AuCu2 [#139], (110) slab, 10.8 Å film by r2SCAN+SOC → electronic DOS in a window of about ±0.2 eV centered on the Fermi energy 0.326 states/eV per atom
In5Ni [#140], Pb substituting for In (10-fold site), 1 in 20 by DFT (LDA) (remark: doubtful) → electronic DOS in a window of about ±0.4 eV centered on the Fermi energy 0.355 states/eV per atom
Ge8S3Se5 [#1] by hybrid DFT (HSE06) → computed width of the largest electronic gap close to E_F 1.534 eV, computed ε(lowest unoccupied) − ε(highest occupied) 1.534 eV
B2Fe2Gd [#139], (101) slab, 10.0 Å film by hybrid DFT (HSE06) → electronic DOS in a window of about ±0.2 eV centered on the Fermi energy 0.245 states/eV per atom, electron spin polarization in an energy window around E_F 26.26 %, maximum spin magnetic moment on a single atom 7.115 μB
KLi6BiO6 [R-3m], Si substituting for Bi, 1 in 4 by DFT (r2SCAN) → cell length a 8.279 Å, unit-cell edge length c 7.200 Å, average bond length at the dopant site (6 nearest neighbors) 1.848 Å, change in cell volume per atom -3.852 %
Al6CoNb4Pt [#164] by MS-PBEl → electronic DOS in a window of about ±0.4 eV centered on the Fermi energy 0.547 states/eV per atom
C4Ta3Ti, film with its surfaces parallel to the (11-20) planes, about 8 Å thick ({110} on the underlying cubic axes), with W for the outermost Ta by DFT (r2SCAN) → computed VBM–CBM gap 0.00 eV
ZnGaSnSb3 [Imm2] by DFT-PBEsol → electronic DOS in a window of about ±0.2 eV centered on the Fermi energy 0.052 states/eV per atom
CGe3Mo5 [#193], neutral vacant Ge site, 36-atom cell, from the pure elements by TM (remark: doubtful: it includes the strain energy of another functional's geometry) → defect formation enthalpy ΔH_f 2.97 eV
delafossite CuO2Sc [#166], Ti substituting for Sc, 1 in 13 by r2SCAN+D3(BJ)-ATM → total spin moment m_s of the cell 1 μB
PdPt3Si4Zr2 [#115], neutral Si self-interstitial, 40-atom cell, from the pure elements by DFT-PBEsol → defect formation enthalpy ΔH_f 2.95 eV
CuC2N3 [Cmcm], Pd substituting for Cu, 1 in 6 by HSE06+D3(BJ) → computed ε(lowest unoccupied) − ε(highest occupied) 1.900 eV